Simulation summary

Task: estimate the HSE06 result for the Zr_Al–Zr_Al complex in aluminum nitride (charge +1, spin 1/2, about Cs symmetry, nucleus: Al with 4 N at 1.88 to 1.89 Å, 3.19 Å from the atom with the most spin, mean of 2 alike) (remark: the isotropic part lacks core polarization).
Answer: principal ²⁷Al hyperfine value (smallest in size) 10.5 MHz, principal ²⁷Al hyperfine value (middle in size) 10.7 MHz and principal ²⁷Al hyperfine value (largest in size) 12.6 MHz